Simulation summary

Q: What does WC give for a (101)-oriented surface of BaMgAu (space group P4/nmm, No. 129) (slab thickness = 7.9 Å) (remark: doubtful: it includes the strain energy of another functional's geometry)?
A: The surface energy σ is 0.65 J/m^2.

Q: What does HSE06+D3 give for Li$_4$H$_{16}$AsP$_3$C$_4$O$_{12}$ (space group P1, No. 1)?
A: The volume is 9.8 A^3/atom.

Q: What does MS0 give for v$_\text{V}^{0}$ (13-fold site) in V$_6$Ge$_2$P (space group P31m, No. 157) (supercell size: 27 atoms, reference: pure elements) (remark: doubtful: it includes the strain energy of another functional's geometry)?
A: The defect formation enthalpy ΔH$_f$ is 2.28 eV.

Task: estimate the r2SCAN meta-GGA result for La$_3$YSi$_4$ (space group Amm2, No. 38).
Answer: polycrystalline shear wave velocity 3.144 km s⁻¹ and elastic-constant Debye temperature T$_D$ 354.4 K